{"compound": "Ir4HgAl3", "space_group": "P4/mmm, tetragonal", "system": "lattice parameters set to Ir4HgGa3 values", "method": "GGA-PBEsol", "density of states within about 0.2 eV of the Fermi energy [states/eV per atom]": 0.387}
{"compound": "NbCu3", "space_group": "Pm-3m, cubic", "method": "MGGAC", "density of states within about 0.2 eV of the Fermi energy [states/eV per atom]": 1.593, "avg. Fermi velocity vF [10⁵ m/s]": 2.015}